DFT results

We ran LDA on LaScPtNiZn4 (Amm2, no. 38) and found that its density of states within about 0.2 eV of the Fermi level is 0.493 states/eV per atom.

When HfNbS3Te (P3m1, no. 156) (+1.5% uniaxial strain along [1-100]) is calculated with rev-vdW-DF2, the density of states within about 0.2 eV of the Fermi level is 0.579 states/eV per atom, the energy relative to the unstrained cell is 1.083 meV/atom and the uniaxial stress, positive in tension is 1.387 GPa.

When ThCr2Si2-type BaRh2As2 (I4/mmm, no. 139) is calculated with WC, the density of states within about 0.2 eV of the Fermi level is 0.679 states/eV per atom.

When Ti3Cu5 (P4/mmm) is calculated with PBEsol, the density of states within about 0.2 eV of the Fermi level is 0.688 states/eV per atom, the spin polarisation near the Fermi level is -6.27 % and the largest spin moment on one atom is 0.261 μB.

When Ti2Mo2Ru (I4/mmm, no. 139) (-2.4% uniaxial strain along [100]) is calculated with r2SCAN, the density of states within about 0.2 eV of the Fermi level is 0.477 states/eV per atom, the energy relative to the unstrained cell is 11.37 meV/atom and the uniaxial stress, positive in tension is -9.496 GPa.

We ran vdW-DF2 on VNi2Te6 (C2/m) (at 6 GPa) and found that its density of states within about 0.2 eV of the Fermi level is 0.659 states/eV per atom, its spin polarisation near the Fermi level is 22.15 % and its largest spin moment on one atom is 1.813 μB.

We ran HSE06 on Pd4InSn2Sb (I4/mmm, no. 139) (on the lattice of Au4InSn2Sb) (remark: doubtful) and found that its density of states within about 0.2 eV of the Fermi level is 0.545 states/eV per atom.

We ran HSEsol on W3Mo4 (I4/mmm, no. 139) (remark: doubtful) and found that its density of states within about 0.2 eV of the Fermi level is 0.431 states/eV per atom.

When TaNbRu2Co4 (Pmm2) is calculated with PBEsol, the density of states within about 0.2 eV of the Fermi level is 1.069 states/eV per atom.

We ran HSE06 on SrCa6 (R-3, no. 148) and found that its density of states within about 0.2 eV of the Fermi level is 1.097 states/eV per atom.

We ran r2SCAN on Co2Al (P63/mmc) (on the lattice of Pd2Al) and found that its density of states within about 0.2 eV of the Fermi level is 0.719 states/eV per atom, its spin polarisation near the Fermi level is -63.70 % and its largest spin moment on one atom is 2.040 μB.

When Rb2WClI2Br3 (Fmm2, no. 42) (+0.5% uniaxial strain along [100]) is calculated with r2SCAN, the density of states within about 0.2 eV of the Fermi level is 1.171 states/eV per atom.

When Ta8In (I4/mmm, no. 139) is calculated with r2SCAN, the density of states within about 0.2 eV of the Fermi level is 0.955 states/eV per atom.

When Ti5Ru3 (P4/mmm, no. 123) (+2.4% biaxial strain in the (100) plane, other dimensions held) is calculated with SCAN, the density of states within about 0.2 eV of the Fermi level is 0.793 states/eV per atom.

We ran r2SCAN on Sn3SeTe2 (I4/mmm, no. 139) (on the lattice of Ge3SeTe2) and found that its density of states within about 0.2 eV of the Fermi level is 0.096 states/eV per atom.

We ran PBEsol on Sb3GaN4 (P3m1, no. 156) (on the lattice of In3GaN4) and found that its density of states within about 0.2 eV of the Fermi level is 0.420 states/eV per atom.